Computed values

| compound | space group | theory | result |
|---|---|---|---|
| C10H24CuN4O14 | P-1 | r2SCAN+rVV10 | electric field gradient Vzz at Cu -17.9 ×10²¹ V/m²; η of the EFG at Cu 0.21; magnitude of CQ(Cu) 95.0 MHz; frequency of the uppermost Cu NQR line 47.8 MHz |
| bixbyite-type thallium(III) oxide | - | r2SCAN | electric field gradient Vzz at O 2.91 ×10²¹ V/m²; η of the EFG at O 0.69; magnitude of CQ(O) 1.80 MHz; frequency of the uppermost O NQR line 0.501 MHz |
| SrPt2InSn | P21/m | r2SCAN | electric field gradient Vzz at Sr 2.80 ×10²¹ V/m²; η of the EFG at Sr 0.55; magnitude of CQ(Sr) 20.6 MHz; frequency of the uppermost Sr NQR line 3.35 MHz; electric field gradient Vzz at In -6.68 ×10²¹ V/m²; η of the EFG at In 0.46 |
| Ta2Nb8Rh | C2/m | r2SCAN | electric field gradient Vzz at Ta -10.1 ×10²¹ V/m²; η of the EFG at Ta 0.50; magnitude of CQ(Ta) 774 MHz; frequency of the uppermost Ta NQR line 162 MHz; electric field gradient Vzz at Rh -2.27 ×10²¹ V/m²; η of the EFG at Rh 0.28 |
| Zr3Co2Au3 | P-62m | r2SCAN | electric field gradient Vzz at Zr 4.47 ×10²¹ V/m²; η of the EFG at Zr 0.06; magnitude of CQ(Zr) 19.0 MHz; frequency of the uppermost Zr NQR line 5.70 MHz; electric field gradient Vzz at Co 7.49 ×10²¹ V/m²; η of the EFG at Co 0.00 |
| Mg2Ag3Zn4 | C2/m | r2SCAN | electric field gradient Vzz at Mg 0.66 ×10²¹ V/m²; η of the EFG at Mg 0.25; magnitude of CQ(Mg) 3.20 MHz; frequency of the uppermost Mg NQR line 0.947 MHz |
| MgAg3Zn2 | Cmmm | r2SCAN | electric field gradient Vzz at Mg 0.31 ×10²¹ V/m²; η of the EFG at Mg 0.67; magnitude of CQ(Mg) 1.47 MHz; frequency of the uppermost Mg NQR line 0.411 MHz; electric field gradient Vzz at Zn -0.71 ×10²¹ V/m²; η of the EFG at Zn 0.47 |
| Zr9V4S | Cmcm | r2SCAN | electric field gradient Vzz at S 2.31 ×10²¹ V/m²; η of the EFG at S 0.90; magnitude of CQ(S) 3.87 MHz; frequency of the uppermost S NQR line 2.18 MHz |
| La2AuZn4Ge3 | P-4m2 | r2SCAN | electric field gradient Vzz at La -5.39 ×10²¹ V/m²; η of the EFG at La 0.49; magnitude of CQ(La) 26.9 MHz; frequency of the uppermost La NQR line 5.61 MHz |
| MnPaCl6 | P-31m | r2SCAN+U+rVV10 | electric field gradient Vzz at Mn -1.23 ×10²¹ V/m²; η of the EFG at Mn 0.00; magnitude of CQ(Mn) 9.80 MHz; frequency of the uppermost Mn NQR line 2.94 MHz; electric field gradient Vzz at Cl -5.78 ×10²¹ V/m²; η of the EFG at Cl 0.69 |
| MnFe2I6Br2 | P-3 | r2SCAN+U+rVV10 | electric field gradient Vzz at I 35.0 ×10²¹ V/m²; η of the EFG at I 0.68; magnitude of CQ(I) 581 MHz; frequency of the uppermost I NQR line 162 MHz; electric field gradient Vzz at Br 20.7 ×10²¹ V/m²; η of the EFG at Br 0.00 |
| BaSrAu2In2 | P-3m1 | r2SCAN | electric field gradient Vzz at Ba -5.38 ×10²¹ V/m²; η of the EFG at Ba 0.00; magnitude of CQ(Ba) 30.7 MHz; frequency of the uppermost Ba NQR line 15.3 MHz; electric field gradient Vzz at In 22.8 ×10²¹ V/m²; η of the EFG at In 0.00 |
| La7Co2In3 | Cmmm | r2SCAN | electric field gradient Vzz at Co -4.24 ×10²¹ V/m²; η of the EFG at Co 0.77; magnitude of CQ(Co) 43.1 MHz; frequency of the uppermost Co NQR line 8.66 MHz |
| Cs2AgCl2F2 | Cmce | r2SCAN+rVV10 | electric field gradient Vzz at Cs 4.93 ×10²¹ V/m²; η of the EFG at Cs 0.00; magnitude of CQ(Cs) 0.409 MHz; frequency of the uppermost Cs NQR line 0.088 MHz; electric field gradient Vzz at Ag -4.88 ×10²¹ V/m²; η of the EFG at Ag 0.32 |
| Ba2In2Bi2As | C2/m | r2SCAN+rVV10 | electric field gradient Vzz at Ba 2.93 ×10²¹ V/m²; η of the EFG at Ba 0.18; magnitude of CQ(Ba) 16.7 MHz; frequency of the uppermost Ba NQR line 8.39 MHz; electric field gradient Vzz at In -3.20 ×10²¹ V/m²; η of the EFG at In 0.30 |
| Na2PdIn2O6 | C2/m | r2SCAN | electric field gradient Vzz at Na -1.16 ×10²¹ V/m²; η of the EFG at Na 0.32; magnitude of CQ(Na) 2.91 MHz; frequency of the uppermost Na NQR line 1.48 MHz; electric field gradient Vzz at In 8.40 ×10²¹ V/m²; η of the EFG at In 0.14 |